Simulation summary

With LAK on r²SCAN geometries, we obtain for Nb-substituted R3m InGaZnO<sub>4</sub> (In-site fraction 6.25%, dopant density 7.7×10²⁰ cm⁻³) (Ga–Zn layer-segregated crystal, periodically repeated neutral dopant, fixed undoped r2SCAN cell, 3m-symmetric site, no spin–orbit coupling) (remark: not checked against measurements; another form is close in energy, and other methods may prefer it) a niobium character of the conduction band edge of 5.7 % and a difference in conduction band edge energy between spin channels (minority minus majority) of 0.038 eV.